Calculated properties

Task: estimate the DFT (LDA) result for InAlSe$_3$ (Cmc2$_1$, #36).
Answer: calculated electronic band gap 1.06 eV

Q: What does DFT-PBEsol give for Ba$_2$MgSeO$_6$ (Fm-3m, #225) ((001) in-plane biaxial strain of +2.4%)?
A: The absorption edge at α = 10 μm⁻¹ is 5.343 eV, the reflectance at 589 nm is 14.67 %, the real part of the complex refractive index at 589 nm is 2.214, the k (589 nm) is 0.219, the real part of the complex refractive index at 193 nm is 2.462 and the k (193 nm) is 0.407.

Q: What does DFT-r2SCAN give for Zr$_4$MoC$_4$ (I4/m, #87)?
A: The density is 6.845 g/cm^3, the average nearest-neighbor distance is 2.200 Å, the length of lattice vector a is 7.215 Å, the length of lattice vector c is 4.743 Å and the average nearest-neighbor distance at the 4-coordinate Mo site is 2.198 Å.

Q: What does DFT-HSE06 give for InGa$_2$BN$_4$ (R3m, #160)?
A: The calculated minimum direct energy gap is 2.100 eV.

Q: What does PBEsol+SOC give for Co$_2$Ag$_3$Al$_3$ (P4/mmm, #123) (pressure: 2.5 GPa)?
A: The mean density of states in a window of roughly ±0.2 eV centred on E$_F$ is 0.474 states/eV per atom, the maximum site-projected spin moment is 0.471 μ_B and the max. abs. orbital moment on a single atom is 0.024 μ_B.

Task: estimate the DFT-HSE06 result for Cd$_2$Hg$_2$ZnSe$_3$S$_2$ (Cm, #8) ((100) in-plane biaxial strain of +2%).
Answer: length of lattice vector a 13.99 Å, cell length b 4.279 Å, length of lattice vector c 10.56 Å, density 6.101 g/cm^3, average nearest-neighbor distance 2.542 Å and min. Hg–1NN distance 2.574 Å

Q: What does DFT-PBEsol give for SiC (carborundum) (P3m1, #156) (+1% [1-100] uniaxial strain)?
A: The directionally averaged hole effective mass (harmonic mean) is 0.656 mₑ, the median of the optical transition energies is 7.138 eV, the strain-induced change in total energy is 1.467 meV atom⁻¹ and the uniaxial stress (tension positive) is 4.598 GPa.
When SiC (6H, P63mc) is measured, the hole mass is 1 m_e (p-type, Hall measurements).

Task: estimate the LDA+U result for Au$_2$MoO$_4$ (Fd-3m, #227).
Answer: m$_e$* 1.46 mₑ

Task: estimate the DFT (LDA) result for Sr$_3$GeO$_5$ (P-43m, #215).
Answer: calculated minimum direct energy gap 2.291 eV

Task: estimate the DFT-PBEsol result for Pb2TiTaO6 (P4/mmm).
Answer: mean density of states in a window of roughly ±0.2 eV centred on E$_F$ 0.300 states/eV per atom, spin polarization around the Fermi energy 16.08 % and maximum site-projected spin moment 0.341 μ_B

Q: What does DFT-PBEsol give for Ca4As2ClI (R-3m) (R-3m order with 20% unlike pairs)?
A: The relative energy vs. the R-3m ordering with 40% heteroatomic pairs is 168.4 meV atom⁻¹.

Task: estimate the DFT-PBEsol result for Fe$_4$Pt$_5$Ni (P4/mmm, #123) (pressure: 1.5 GPa).
Answer: reflectance at 589 nm 67.24 %, real part of the complex refractive index at 589 nm 3.162, k (589 nm) 4.614, real part of the complex refractive index at 193 nm 1.304 and k (193 nm) 1.736

Q: What does DFT-PBEsol give for LiTiPtGa (F-43m, #216) (in the unit cell of LiZrPtGa)?
A: The directionally averaged hole effective mass (harmonic mean) is 1.084 mₑ and the median of the optical transition energies is 2.156 eV.

Q: What does DFT-HSE06 give for Rb$_2$Al$_2$Se$_3$S (P1, #1) (pressure: 2 GPa)?
A: The calculated electronic band gap is 4.00 eV.

Task: estimate the v2-sregTM result for Pt$_4$Ni$_5$ (C2/m, #12) (in the ferromagnetic phase).
Answer: calculated electronic band gap 0.00 eV

Task: estimate the optB88-vdW result for CoNiSn2 (P21/m).
Answer: mean density of states in a window of roughly ±0.2 eV centred on E$_F$ 0.616 states/eV per atom

Task: estimate the DFT-HSE06 result for ScInSi$_2$O$_7$ (Imma, #74) ((001) in-plane biaxial strain of -3%).
Answer: calculated electronic band gap 4.73 eV

Task: estimate the PET-OMat-S (machine-learned potential) result for InGa$_2$NAs$_2$ (P3m1, #156).
Answer: elastic tensor component C$_{44}$ 25.55 GPa, VRH Poisson's ratio 0.374, hardness (Vickers, empirical estimate) 2.591 GPa, longitudinal wave speed c$_L$ in a polycrystal 3.973 km/s, transverse elastic wave velocity in the polycrystal 1.780 km/s and θ$_D$ from elastic constants 215.4 K

Q: What does DFT-r2SCAN give for Ce$_3$Ni$_2$B$_2$N$_3$ (I4/mmm, #139) ((001) in-plane biaxial strain of +1%)?
A: The mean density of states in a window of roughly ±0.2 eV centred on E$_F$ is 1.022 states/eV per atom, the strain-induced change in total energy is 2.900 meV atom⁻¹ and the half-trace of the in-plane stress tensor (compression negative) is 3.246 GPa.

Task: estimate the DFT-PBEsol result for Ag$_5$Al$_7$ (Amm2, #38).
Answer: mean density of states in a window of roughly ±0.4 eV centred on E$_F$ 0.294 states/eV per atom

Q: What does DFT-r2SCAN give for In$_5$PSb$_4$ (Cmmm, #65) (pressure: 1 GPa)?
A: The volume per atom is 26.9 Å3/atom.

Q: What does DFT-r2SCAN give for Mg$_4$GaSn$_5$ (P4/mmm, #123) (+3% uniaxial deformation along [110], cell otherwise fixed)?
A: The average nearest-neighbor distance is 3.155 Å, the min. Ga–1NN distance is 3.156 Å and the first-shell Ga bond distance (max.) is 3.383 Å.

Task: estimate the N12-SX result for Sr$_2$SiPtO$_6$ (I4/m, #87).
Answer: calculated electronic band gap 2.24 eV

Q: What does DFT-r2SCAN give for RbNCO (R3m) (on the lattice of KNCO)?
A: The average nearest-neighbor distance is 1.593 Å and the average nearest-neighbor distance at the 6-coordinate Rb site is 2.805 Å.

Q: What does CHGNet 0.3.0 (machine-learned potential) give for Pt8SeS7 (P1)?
A: The volume per atom is 17.9 Å3/atom.

Q: What does DFT-PBEsol give for Eu$_2$Zn$_7$Al (P-4m2, #115) (-1% [110] uniaxial strain)?
A: The magnetic moment per atom is 1.38 μB per atom.

Q: What does DFT-HSE06 give for Hg$_3$ZnS$_3$Te (Pm, #6)?
A: The calculated minimum direct energy gap is 0.577 eV and the median of the optical transition energies is 5.018 eV.

Q: What does DFT (LDA) give for RuAgF$_6$ (P-31c, #163) (pressure: 20 GPa)?
A: The maximum site-projected spin moment is 1.873 μ_B.

Task: estimate the PET-OMat-S (machine-learned potential) result for Ti4NbMo5 (P4/mmm).
Answer: lowest zone-centre optic mode frequency (negative when imaginary) 16.22 1/cm

Q: What does DFT-PBEsol give for FeRh$_2$Al (P4/mmm, #123) (↑↑ spin arrangement)?
A: The mean density of states in a window of roughly ±0.4 eV centred on E$_F$ is 0.667 states/eV per atom, the spin polarization around the Fermi energy is -66.48 % and the maximum site-projected spin moment is 3.114 μ_B.

Task: estimate the DFT-r2SCAN result for Ba$_3$ZnO$_4$ (R-3c, #167).
Answer: volume per atom 18.6 Å3/atom

Q: What does r2SCAN+SOC give for CaPt$_6$B$_2$ (P6/mmm, #191)?
A: The formation enthalpy is -0.60 eV/atom.